DFT results

| crystal | case | method | remark | result |
|---|---|---|---|---|
| amorphous In-Zn oxide (In:Zn = 1:2) | Zn atom (bonded to 4 O at 1.96 to 2.05 Å), defect-free, quenched sample 5 | LAK on r2SCAN geometries | such values missed their lab check; a learned potential made the glass | ⁶⁷Zn C_Q -17.4 MHz |
| amorphous Ga-Zn oxide (Ga:Zn = 1:2) | Zn atom (bonded to 3 O and 1 H; to 4 O without the defect; 1.70 Å from the defect) at interstitial H (charge -1; as H on metal; nearest metals Zn at 1.7 Å, Zn at 1.7 Å, Zn at 2.6 Å, Ga at 2.7 Å and Zn at 2.7 Å) | r²SCAN | such values missed their lab check; a learned potential made the glass; usually not the lowest form at this charge | ⁶⁷Zn C_Q 18.8 MHz; asymmetry η_Q of the quadrupole coupling tensor 0.62 |
| amorphous oxide with a metal composition of In:Ga:Zn = 2:1:3 | Zn atom (bonded to 5 O; 3.80 Å from the defect) at an O vacancy holding one H (charge -1; as H on metal; the missing O was bonded to 2 In and 2 Zn; nearest metals Zn at 1.5 Å, In at 1.7 Å, Zn at 2.1 Å, In at 2.5 Å and In at 3.5 Å) | r²SCAN | such values missed their lab check; a learned potential made the glass; it may ionize in a larger cell; metals trap two of the electrons, and in HSE06 such forms are almost never as stable as charge +1 | ⁶⁷Zn C_Q -20.9 MHz; asymmetry η_Q of the quadrupole coupling tensor 0.65 |
| amorphous In-Zn oxide (In:Zn = 1:5) | Zn atom (bonded to 5 O; 3.46 Å from the defect) at interstitial H (charge -1; as H on metal; nearest metals Zn at 1.7 Å, Zn at 1.7 Å, Zn at 1.7 Å, Zn at 3.3 Å and Zn at 3.4 Å) | LAK on r2SCAN geometries | such values missed their lab check; a learned potential made the glass; usually not the lowest form at this charge | ⁶⁷Zn C_Q -13.4 MHz |
| non-crystalline Ga-Zn oxide of metal composition Ga:Zn = 1:5 | Zn atom (bonded to 4 O; 3.91 Å from the defect) at interstitial H (charge -1; as H on metal; nearest metals Zn at 1.6 Å, Zn at 1.7 Å, Zn at 2.4 Å, Zn at 2.4 Å and Zn at 3.0 Å) | HSE06 on r2SCAN geometries | such values missed their lab check; a learned potential made the glass; usually not the lowest form at this charge | ⁶⁷Zn C_Q 26.8 MHz |
| non-crystalline Ga-Zn oxide of metal composition Ga:Zn = 1:1 | Zn atom (bonded to 4 O; to 3 O without the defect; 2.55 Å from the defect) at interstitial H (charge -1; as a hydroxyl; nearest metals Zn at 2.4 Å, Zn at 2.4 Å, Zn at 2.5 Å, Zn at 2.6 Å and Ga at 2.7 Å) | r²SCAN | such values missed their lab check; a learned potential made the glass; metals trap two of the electrons; includes a lasting rearrangement of the glass | ⁶⁷Zn C_Q -27.5 MHz; asymmetry η_Q of the quadrupole coupling tensor 0.71 |